DFT results

Experimentally, CoAl (ξ) has a formation enthalpy of -110 kJ/mol, or -0.572 eV/atom. With MACE-MPA-0 (machine-learned potential), we obtain for cobalt monoaluminide in No. 123 a ΔHf of -0.61 eV per atom.
Calculations on LiAg2NbSe2S2 in No. 3 with DFT-r2SCAN yield a ΔHf of -0.79 eV per atom.
Calculations on Ag2CuAsSe4 in No. 82 with DFT-PBEsol yield a ΔHf of -0.06 eV per atom.
With TM, we obtain for MgCdGe2Bi2As2 in C2 (remark: doubtful: it includes the strain energy of another functional's geometry) a ΔHf of 0.06 eV per atom.
Calculations on Ba2CuIn in Fm-3m with SCAN+rVV10 yield a ΔHf of -0.19 eV per atom.
Calculations on barium indium oxide in No. 121 with DFT-HSE06 (remark: doubtful: it includes the strain energy of another functional's geometry) yield a ΔHf of -2.04 eV per atom.
Calculations on LiCaScF6 in No. 143 with DFT-PBEsol yield a ΔHf of -3.69 eV per atom.
Calculations on PdZnSb2 in No. 164 with r2SCAN+SOC yield a ΔHf of -0.23 eV per atom.
Calculations on MoPd2 in No. 139 with optB88-vdW (remark: doubtful: it includes the strain energy of another functional's geometry) yield a ΔHf of 0.07 eV per atom.
Calculations on In2Ga4NP4As in No. 1 with WC (remark: doubtful: it includes the strain energy of another functional's geometry) yield a ΔHf of -0.25 eV per atom.
Calculations on ZrAgIn2 in No. 123 with RPA@r2SCAN yield a ΔHf of -0.30 eV per atom.
Calculations on Ga5BSb6 in No. 25 with DFT-r2SCAN yield a ΔHf of -0.08 eV per atom.
Calculations on ZrNiCuAl in No. 186 with PET-OMat-S (machine-learned potential) yield a ΔHf of -0.51 eV per atom.
With DFT (LDA), we obtain for La2YFe3Si6 in C2/m (remark: doubtful: it includes the strain energy of another functional's geometry) a ΔHf of -0.73 eV per atom.
With DFT-PBEsol, we obtain for Zn5CdS4Te2 in No. 8 a ΔHf of -0.62 eV per atom.
In experiments on V2O3 (R-3c), the formation enthalpy is -1219 kJ/mol (298 K). Calculations on corundum-type divanadium trioxide in No. 167 with DFT (LDA) (remark: doubtful: it includes the strain energy of another functional's geometry) yield a ΔHf of -2.60 eV per atom.